Simulation summary

| formula | system | functional | remark | length of the shortest bond from fluorine to surface copper [Å] | F-Cu bond length to surface (max) [Å] | height relative to the topmost heavy atom of the surface before adsorption [Å] |
|---|---|---|---|---|---|---|
| adsorbate-free Cu(111) | F atom (bonded to 3 Cu of the surface; one of 2 alike) of reacted NF3 (split into FN (on Cu) and 2 × F (on Cu)), surface coverage 1.14 nm⁻² | r²SCAN+rVV10 | other products may be lower | 2.03 | 2.10 | 1.4 |